Crystal & Space group & Functional & Remark & Incompressibility [GPa] \\
\hline
AlB$_{2}$P$_{2}$As & I$\bar{4}$m2 & PET-OMAD-S+D3(BJ) (machine-learned potential) & - & 126 \\
Ca$_{8}$Y & I4/mmm & SevenNet-0 (machine-learned potential) & - & 18 \\
RbKCaH4 & I4mm & PET-OMAD-S (machine-learned potential) & - & 19 \\
Cu$_{4}$Zn$_{4}$Al & I4/mmm & PET-MAD-S 1.6 (machine-learned potential) & - & 113 \\
RbWCl6 & R-3m & PBEsol & - & 11 \\
aluminum thiophosphate & C2/m & PET-OMat-S+D3(BJ) (machine-learned potential) & - & 34 \\
NiPtS2 & I4122 & PET-OMat-S (machine-learned potential) & - & 110 \\
Na$_{3}$FeSiCO$_{7}$ & P2$_{1}$/m & PET-OMat-S+D3(BJ) (machine-learned potential) & not the ground state & 75 \\